B2GP-PLYP-D3(BJ)//ωB97X-D3(BJ) predicts that the electron-induced dipolar dissociation of gaseous AlFI into I⁻ and AlF⁺ (remark: not checked against measurements) has a thermodynamic energy threshold E$_{thr}$ at 0 K of 8.16 eV. PBE0-D3(BJ)//ωB97X-D3(BJ) gives the gas-phase dissociative electron attachment e⁻ + MoOCl(OtBu) → MoCl(OtBu) + O⁻ (remark: not checked against measurements) a thermodynamic energy threshold E$_{thr}$ at 0 K of 5.16 eV. CCSD(T)//ωB97X-D3(BJ) gives the gas-phase dissociative electron attachment e⁻ + AlBr3(CO) → AlBr2(CO) + Br⁻ (remark: not checked against measurements) a thermodynamic energy threshold E$_{thr}$ at 0 K of 1.12 eV. CCSD(T)//ωB97X-D3(BJ) predicts that the gas-phase ion-pair dissociation e⁻ + GeF$_{3}$I → GeF$_{3}$⁻ + I⁺ + e⁻ (remark: not checked against measurements) has a thermodynamic energy threshold E$_{thr}$ at 0 K of 9.27 eV.